hexagonal Y₂PdAl₃ in P6₃/mmc by DFT (r2SCAN) -> imaginary part of the interband dielectric function at 3 eV 11, imaginary part of the interband dielectric function at 5 eV 9.5
trigonal TlAgBiBr₆ in P-31c by r2SCAN+rVV10 -> imaginary part of the interband dielectric function at 3 eV 2.8, imaginary part of the interband dielectric function at 5 eV 6.4
tetragonal Zr₃Ru₄Zn in P4/mmm by DFT (r2SCAN) -> imaginary part of the interband dielectric function at 3 eV 21, imaginary part of the interband dielectric function at 5 eV 13
orthorhombic Fe₅Zn₃ in Cmmm by DFT (r2SCAN) -> imaginary part of the interband dielectric function at 0.5 eV 75, imaginary part of the interband dielectric function at 0.75 eV 43, imaginary part of the interband dielectric function at 1 eV 30, imaginary part of the interband dielectric function at 1.25 eV 26, imaginary part of the interband dielectric function at 1.5 eV 26, imaginary part of the interband dielectric function at 2 eV 19
orthorhombic Sc₆Ni₅Ru in Cmmm by DFT (r2SCAN) -> imaginary part of the interband dielectric function at 0.5 eV 76, imaginary part of the interband dielectric function at 0.75 eV 33, imaginary part of the interband dielectric function at 1 eV 16, imaginary part of the interband dielectric function at 1.25 eV 12, imaginary part of the interband dielectric function at 1.5 eV 9.5, imaginary part of the interband dielectric function at 2 eV 7.1
rhombohedral ScAl₃Ge₃ in R-3 by DFT (r2SCAN) -> imaginary part of the interband dielectric function at 3 eV 22, imaginary part of the interband dielectric function at 5 eV 13
tetragonal Hf₃Si in I4/mmm by DFT (r2SCAN) -> imaginary part of the interband dielectric function at 0.5 eV 50, imaginary part of the interband dielectric function at 0.75 eV 58, imaginary part of the interband dielectric function at 1 eV 51, imaginary part of the interband dielectric function at 1.25 eV 33, imaginary part of the interband dielectric function at 1.5 eV 26, imaginary part of the interband dielectric function at 2 eV 19
hexagonal Ba₅Al₅Sb in P-6m2 by DFT (r2SCAN) -> imaginary part of the interband dielectric function at 3 eV 14, imaginary part of the interband dielectric function at 5 eV 4.0
tetragonal Ni₂RuInC in P4/mmm by DFT (r2SCAN) -> imaginary part of the interband dielectric function at 3 eV 7.0, imaginary part of the interband dielectric function at 5 eV 11
tetragonal RhAu₅Zn₈ in I-4 by DFT (r2SCAN) -> imaginary part of the interband dielectric function at 3 eV 8.1, imaginary part of the interband dielectric function at 5 eV 4.3
Sr2NiPt in Amm2 by DFT (r2SCAN) -> imaginary part of the interband dielectric function at 3 eV 8.2, imaginary part of the interband dielectric function at 5 eV 5.2
Eu3InO in Pm-3m by r2SCAN+rVV10 -> imaginary part of the interband dielectric function at 0.5 eV 38, imaginary part of the interband dielectric function at 0.75 eV 17, imaginary part of the interband dielectric function at 1 eV 12, imaginary part of the interband dielectric function at 1.25 eV 10, imaginary part of the interband dielectric function at 1.5 eV 11, imaginary part of the interband dielectric function at 2 eV 13